hybrid DFT (HSE06) run on YCo2Ge2 (I4/mmm) (remark: doubtful: it includes the strain energy of another functional's geometry) finished: formation energy = -0.47 eV/atom
optPBE-vdW run on Mg2Ta2Sc (I4/mmm) finished: formation energy = 0.19 eV/atom